Simulation summary

Compound	Symmetry	System	Functional	Result
Cu2ZrTe2Se	C2/m	(20-1) surface, ending in Se over Te	DFT-r2SCAN	mean in-plane tensile surface stress 0.4 N/m
LaZn₂AlGe(112) slab	P4/nmm	outermost layer ZnGe, subsurface La₂Zn₂Al₂	DFT-r2SCAN	surface formation energy 0.9 J m⁻²